Calculated properties

a freestanding anatase-phase (I41/amd) TiO2 nanosheet with (001) faces and 2 cation layers (unpassivated) was studied in one-shot HSE06 on r2SCAN+rVV10 orbitals and geometries (remark: not checked against measurements; these methods wrongly put other TiO2 phases below rutile), where its E − E_bulk(rutile, P42/mnm) equals 833.6 meV per cation and its bulk transformation energy from rutile (P42/mnm) to the polymorph from which the slab was cut equals -90.5 meV per cation.